{"compound": "MgZnSi2O6", "space_group": "R3, #146", "method": "SevenNet-l3i5 (machine-learned potential)", "formation energy [eV per atom]": -2.41}
{"compound": "α-germanium telluride", "experimental value": "formation enthalpy -0.169 eV/atom (298 K)", "method": "DFT (PBEsol)", "formation energy [eV per atom]": -0.11}
{"compound": "Tl2SiSe3", "space_group": "P-1", "method": "rSCAN", "remark": "doubtful: it includes the strain energy of another functional's geometry", "formation energy [eV per atom]": -0.54}
{"compound": "niobium pentoxide", "space_group": "P2/m, #10", "experimental value": "formation enthalpy -454 kcal/mol, or -2.812 eV/atom (high-temperature form, 298 K)", "method": "DFT (PBE)", "formation energy [eV per atom]": -2.60}
{"compound": "HgSn2ZnO4", "space_group": "P4/nmm", "method": "DFT (r2SCAN)", "remark": "doubtful: it includes the strain energy of another functional's geometry", "formation energy [eV per atom]": -0.97}
{"compound": "SbScSe2Te", "space_group": "R3m, #160", "method": "optB88-vdW", "remark": "doubtful: it includes the strain energy of another functional's geometry", "formation energy [eV per atom]": -0.82}
{"compound": "Co3NiGe2Si2", "space_group": "Pm", "method": "DFT (PBE)", "remark": "doubtful: it includes the strain energy of another functional's geometry", "formation energy [eV per atom]": -0.36}
{"compound": "Al5P3As2", "space_group": "R3m, #160", "method": "DFT-LDA", "formation energy [eV per atom]": -0.55}